Calculated properties

| compound | space group | case | theory | remark | result |
|---|---|---|---|---|---|
| LaAuPb | P63mc | +2.25% shear strain between [1-100] and [0001] | r²SCAN | - | energy relative to the unstrained structure 1.793 meV per atom; shearing stress (τ) 0.933 GPa |
| cesium potassium indium fluoride (CsKIn2F6) | R3 | +2.4% biaxial strain in the (10-10) plane, other dimensions held | r²SCAN | - | energy relative to the unstrained structure 3.522 meV per atom; mean biaxial stress (tension positive) 1.573 GPa |
| SiSn | P-3m1 | -2% uniaxial strain along [11-20] | GFN1-xTB (tight binding) | - | energy relative to the unstrained structure 2.048 meV per atom; axial stress under uniaxial loading (tensile positive) -1.262 GPa |
| D024 TiPt3 | - | +1% biaxial strain in the (0001) plane | PBEsol | - | energy relative to the unstrained structure 3.989 meV per atom; mean biaxial stress (tension positive) 4.613 GPa |
| TaWMo4CuIr | Pmm2 | +3% biaxial strain in the (010) plane, other dimensions held | r²SCAN | doubtful | energy relative to the unstrained structure 50.07 meV per atom |
| Cd5Hg2STe6 | Cm | -2.4% biaxial strain in the (001) plane | Stillinger-Weber (force field) | - | energy relative to the unstrained structure 8.529 meV per atom; mean biaxial stress (tension positive) -1.760 GPa |
| aluminum gallium niobium oxide (AlGaNb2O8) | Cm | +1% uniaxial strain along [001], other dimensions held | PBEsol | - | energy relative to the unstrained structure 1.005 meV per atom; axial stress under uniaxial loading (tensile positive) 3.030 GPa |
| SrMg6Al2 | P4/mmm | +1.5% biaxial strain in the (001) plane, other dimensions held | rSCAN | - | energy relative to the unstrained structure 2.996 meV per atom; mean biaxial stress (tension positive) 1.258 GPa |
| CH7N7O4 | Pc | +3.6% biaxial strain in the (001) plane, other dimensions held | rVV10 | - | energy relative to the unstrained structure 2.608 meV per atom; mean biaxial stress (tension positive) 1.129 GPa |
| potassium aluminum selenide (KAlSe2) | I4/mcm | +2.4% biaxial strain in the (001) plane, other dimensions held | PBEsol+D3(BJ) | - | energy relative to the unstrained structure 5.005 meV per atom; mean biaxial stress (tension positive) 1.551 GPa |
| VCo3 intermetallic | P6_3/mmc | -1.5% biaxial strain in the (0001) plane | MEAM (force field) | - | energy relative to the unstrained structure 4.932 meV per atom; mean biaxial stress (tension positive) -4.880 GPa |
| SrPbGe2O6 | Fm-3m | +0.75% uniaxial strain along [111] | r²SCAN | - | energy relative to the unstrained structure 0.609 meV per atom; axial stress under uniaxial loading (tensile positive) 2.746 GPa |